When tetragonal SbH4Br in P4/nmm, tetragonal is calculated with PET-OMAD-S+D3(BJ) (machine-learned potential), the formation energy per atom is 0.02 eV per atom.

We ran HSE06 hybrid DFT on trigonal Co10NiCu in P3m1, trigonal (remark: doubtful: it includes the strain energy of another functional's geometry) and found that its formation energy per atom is 0.02 eV per atom.

We ran r2SCAN meta-GGA on trigonal BaMgCu2Si2 in P-3m1, trigonal and found that its formation energy per atom is -0.29 eV per atom.

When tetragonal CsTl2NbTe4 in I-42m, tetragonal is calculated with HSE06 hybrid DFT, the formation energy per atom is -0.60 eV per atom.

When monoclinic MgHgPb2S2Se2 in P2/m, monoclinic is calculated with MACE-MPA-0 (machine-learned potential), the formation energy per atom is -0.57 eV per atom.

When Pt3Cu2Al2 in R3m is calculated with BEEF-vdW (remark: doubtful: it includes the strain energy of another functional's geometry), the formation energy per atom is -0.33 eV per atom.

We ran DFT (PBEsol) on cubic Ti4Ni7AgAl4 in P-43m, cubic and found that its formation energy per atom is -0.55 eV per atom.

We ran DFT (PBEsol) on Zn3CdSTe3 in R3m and found that its formation energy per atom is -0.43 eV per atom.

We ran PBEsol+D3(BJ) on orthorhombic Ca2SiSe4 in Cmmm, orthorhombic (remark: doubtful: it includes the strain energy of another functional's geometry) and found that its formation energy per atom is -1.18 eV per atom.

We ran AM05 on tetragonal Sr2MnPt3Si4 in P-4m2, tetragonal and found that its formation energy per atom is -0.81 eV per atom.

When monoclinic Pb5SnTe6 in C2/m, monoclinic is calculated with r2SCAN meta-GGA, the formation energy per atom is -0.47 eV per atom.

We ran MACE-MPA-0 (machine-learned potential) on tetragonal FeRhAl2 in P4/mmm, tetragonal and found that its formation energy per atom is -0.73 eV per atom.

When Pb8Te in I4/mmm is calculated with HSE06 hybrid DFT (remark: doubtful: it includes the strain energy of another functional's geometry), the formation energy per atom is 0.00 eV per atom.

We ran DFT-LDA on BaBi2O4 in C2/m (remark: doubtful: it includes the strain energy of another functional's geometry) and found that its formation energy per atom is -1.93 eV per atom.

We ran r2SCAN+rVV10 on monoclinic SnGe7Se8 in Cm, monoclinic and found that its formation energy per atom is -0.24 eV per atom.

When Sr2Pt2GaAl in Ibam is calculated with r2SCAN meta-GGA, the formation energy per atom is -0.91 eV per atom.

When trigonal Ti6Bi2N in P-3m1, trigonal is calculated with r2SCAN+rVV10+SOC, the formation energy per atom is -0.61 eV per atom.

We ran WC on orthorhombic IrRh3 in Pmmm, orthorhombic (remark: doubtful: it includes the strain energy of another functional's geometry) and found that its formation energy per atom is -0.01 eV per atom.

When rhombohedral Pt3Cu4 in R3, rhombohedral is calculated with PET-MAD-S 1.6 (machine-learned potential), the formation energy per atom is -0.12 eV per atom.

When LaIr in P63/mmc is calculated with r2SCAN meta-GGA, the formation energy per atom is -0.80 eV per atom.

We ran MACE-MPA-0 (machine-learned potential) on monoclinic Na6MgSn2 in C2/m, monoclinic and found that its formation energy per atom is -0.15 eV per atom.

We ran vdW-DF2 on trigonal CsRhSe2 in P-3m1, trigonal and found that its formation energy per atom is -0.70 eV per atom.

When tetragonal Ga5NP4 in I-4, tetragonal is calculated with DFT (PBEsol), the formation energy per atom is -0.38 eV per atom.

When monoclinic MnPtCo2Ni4B8 in Cm, monoclinic is calculated with r2SCAN meta-GGA, the formation energy per atom is -0.21 eV per atom.